Computed values

compound & symmetry & system & method & result \\
\hline
ordered Ta$_{0.5}$Nb$_{0.5}$Cr$_2$ & I$\bar{4}$m2 & - & r2SCAN+rVV10 & DOS within ~0.4 eV of E$_F$ 0.999 states/eV per atom \\
Nb$_6$RuIr & Pm$\bar{3}$ & - & revTPSS & DOS within ~0.4 eV of E$_F$ 0.703 states/eV per atom \\
YHfSb & I4/mmm & - & GGA-PBEsol & DOS within ~0.4 eV of E$_F$ 0.911 states/eV per atom; highest zone-center phonon frequency of the computed cell 186.9 cm^-1 \\
ordered WS$_{0.5}$Se$_{1.5}$ & P$\bar{3}$m1 & - & r2SCAN+rVV10 & DOS within ~0.4 eV of E$_F$ 0.438 states/eV per atom \\
Zr$_3$PdPt$_2$Zn$_3$In$_3$ & Imm2 & P = 10 GPa & vdW-DF2 & DOS within ~0.4 eV of E$_F$ 0.398 states/eV per atom \\
B2 CoHf & Pm-3m & - & GGA-PBEsol & DOS within ~0.4 eV of E$_F$ 0.952 states/eV per atom; spin polarization near E$_F$ -5.36 %; highest zone-center phonon frequency of the computed cell 176.2 cm^-1; largest local spin magnetic moment μ$_{spin}$ 0.641 μ_B \\
AgPt & P4/nmm & (2,2) superlattice & HSEsol+SOC & DOS within ~0.4 eV of E$_F$ 0.457 states/eV per atom \\
Ta$_2$Ni$_4$Al$_3$Ge$_3$ & I4/mmm & - & GGA-PBEsol & DOS within ~0.4 eV of E$_F$ 0.338 states/eV per atom \\
HfIr2Pt & Cmmm & - & r²SCAN & DOS within ~0.4 eV of E$_F$ 0.465 states/eV per atom; highest zone-center phonon frequency of the computed cell 194.4 cm^-1 \\
Ir$_4$PdAuZn$_6$ & I4/mmm & +2% axial strain in the [001] direction & vdW-DF3-opt2 & DOS within ~0.4 eV of E$_F$ 0.484 states/eV per atom; energy relative to the unstrained structure 1.826 meV/atom; σ (uniaxial, tension positive) 2.174 GPa \\
Mn$_2$FeOsSi$_8$ & I4/mmm & - & optB86b-vdW+SOC & DOS within ~0.4 eV of E$_F$ 0.449 states/eV per atom \\
Sc$_3$CoAl$_4$ & Im$\bar{3}$m & - & MS-B86bl & DOS within ~0.4 eV of E$_F$ 0.788 states/eV per atom; spin polarization near E$_F$ -32.68 %; largest local spin magnetic moment μ$_{spin}$ 1.873 μ_B \\
Cr3Si-type Nb$_3$Pt & - & - & r²SCAN & DOS within ~0.4 eV of E$_F$ 1.068 states/eV per atom; G$_{Hill}$ 90.74 GPa; VRH-averaged elastic modulus E 239.0 GPa; c$_{11}$ 402.8 GPa; c$_{12}$ 125.2 GPa; c$_{44}$ 67.83 GPa \\
Hf3ScCo2 & Fmm2 & - & r²SCAN & DOS within ~0.4 eV of E$_F$ 0.959 states/eV per atom; highest zone-center phonon frequency of the computed cell 240.8 cm^-1; formation energy referenced to the I4/mcm phases of Sc$_2$Co and Hf$_2$Co 16.98 meV/atom \\
TaNb$_6$VSe$_4$ & I4mm & - & r2SCAN+rVV10 & DOS within ~0.4 eV of E$_F$ 0.553 states/eV per atom \\
WTiSe$_3$Te & P3m1 & -4.5% (0001) biaxial strain, out-of-plane dimension fixed & rVV10 & DOS within ~0.4 eV of E$_F$ 0.445 states/eV per atom; energy relative to the unstrained structure 45.86 meV/atom; average in-plane stress (tensile positive) -7.532 GPa \\
ordered Zr$_{0.75}$Ti$_{0.25}$TaSi & I4mm & - & r²SCAN & DOS within ~0.4 eV of E$_F$ 0.418 states/eV per atom; highest zone-center phonon frequency of the computed cell 369.8 cm^-1; formation energy referenced to the P4/nmm phases of ZrTaSi and TiTaSi 12.79 meV/atom \\
LaYSc$_2$Au$_4$Ga$_4$ & C2/m & - & DFT-LDA & DOS within ~0.4 eV of E$_F$ 0.565 states/eV per atom \\
Ta4W4TiRu & P-1 & - & GGA-PBEsol & DOS within ~0.4 eV of E$_F$ 0.657 states/eV per atom; G$_{Hill}$ 97.93 GPa; VRH-averaged elastic modulus E 260.1 GPa; highest zone-center phonon frequency of the computed cell 276.8 cm^-1; formation energy referenced to the C2/m phases of Ta$_2$W$_2$Ru and Ta$_2$W$_2$Ti -80.29 meV/atom; Poisson's ratio (Voigt–Reuss–Hill average) 0.328 \\
Mg2InHf3Ir6 & Immm & - & DFT-LDA & DOS within ~0.4 eV of E$_F$ 0.277 states/eV per atom \\
InGa$_2$N$_2$As & Cm & - & vdW-DF2 & DOS within ~0.4 eV of E$_F$ 0.049 states/eV per atom \\
Y2ZrC2N & C2/m & - & GGA-PBEsol & DOS within ~0.4 eV of E$_F$ 0.403 states/eV per atom; G$_{Hill}$ 107.9 GPa; VRH-averaged elastic modulus E 267.9 GPa; highest zone-center phonon frequency of the computed cell 577.1 cm^-1; formation energy referenced to the P$\bar{3}$m1 phases of Y$_2$ZrN$_3$ and Y$_2$ZrC$_3$ 1.092 meV/atom; Poisson's ratio (Voigt–Reuss–Hill average) 0.241 \\
Zr4Se3S5 & Cm & on the lattice of Nb4Se3S5 & HSE06+D3(BJ) & DOS within ~0.4 eV of E$_F$ 0.131 states/eV per atom \\
Fe2InPb & Imm2 & - & GGA-PBEsol & DOS within ~0.4 eV of E$_F$ 0.684 states/eV per atom; spin polarization near E$_F$ -28.65 %; G$_{Hill}$ 56.26 GPa; VRH-averaged elastic modulus E 141.9 GPa; highest zone-center phonon frequency of the computed cell 263.4 cm^-1; largest local spin magnetic moment μ$_{spin}$ 2.016 μ_B \\
antiperovskite La$_3$AlC & - & - & GGA-PBEsol & DOS within ~0.4 eV of E$_F$ 0.821 states/eV per atom \\
ordered Hf$_{0.5}$Ti$_{0.5}$NbSe$_4$ & C2/m & - & rev-vdW-DF2 & DOS within ~0.4 eV of E$_F$ 0.519 states/eV per atom \\
Ge$_4$P$_5$N$_3$ & R3 & - & DFT-LDA & DOS within ~0.4 eV of E$_F$ 0.209 states/eV per atom \\
Fe$_4$ZnGa$_3$Al$_4$ & Imm2 & - & EV93 & DOS within ~0.4 eV of E$_F$ 0.622 states/eV per atom \\
HfMnGe & P$\bar{6}$2m & - & optB88-vdW & DOS within ~0.4 eV of E$_F$ 0.729 states/eV per atom; spin polarization near E$_F$ -11.44 %; largest local spin magnetic moment μ$_{spin}$ 2.705 μ_B \\
Re$_2$NiSn$_3$ & Cmmm & - & vdW-DF-C09 & DOS within ~0.4 eV of E$_F$ 0.560 states/eV per atom \\
In$_2$Ga$_3$BSb$_6$ & Pmm2 & - & GGA-PBEsol & DOS within ~0.4 eV of E$_F$ 0.101 states/eV per atom; G$_{Hill}$ 26.31 GPa; VRH-averaged elastic modulus E 67.72 GPa; Poisson's ratio (Voigt–Reuss–Hill average) 0.287; empirically predicted hardness H$_V$ 3.973 GPa; polycrystalline longitudinal elastic wave velocity v$_l$ 3.915 km s⁻¹ \\
Ag$_6$BiSb & Pmm2 & - & DFT-LDA & DOS within ~0.4 eV of E$_F$ 0.275 states/eV per atom; formation energy referenced to the Pmmn phases of Ag$_3$Sb and Ag$_3$Bi 5.590 meV/atom \\